Calculated properties

amorphous InGaZnO$_{4}$ with a low mass density of 5.24 g cm⁻³, O atom (neighbours Ga at 1.85 Å (which has 4 O), Zn at 1.93 Å (4 O), In at 2.17 Å (6 O); 3.27 Å from the defect) at an O vacancy (charge 0; the missing O was bonded to 1 Ga and 2 Zn; nearest metals Ga at 1.6 Å, Zn at 1.7 Å, Zn at 2.1 Å, Zn at 2.9 Å and Ga at 3.0 Å), 1 eV broadening, energy scale calibrated to ZnO's measured peak by LAK with a full core hole on r2SCAN geometries (remark: such values missed their lab check; a learned potential made the glass; includes a lasting rearrangement of the glass) → onset of the O K-edge absorption (where the cross-section reaches 0.25 Mb) 531.81 eV, centroid of the O K-edge absorption (over 528 to 548 eV) 538.46 eV, peak energy of the O K-edge absorption (1st of 4 peaks) 535.7 eV, peak energy of the O K-edge absorption (2nd of 4 peaks) 537.5 eV, peak energy of the O K-edge absorption (3rd of 4 peaks) 543.6 eV, peak energy of the O K-edge absorption (4th of 4 peaks) 545.8 eV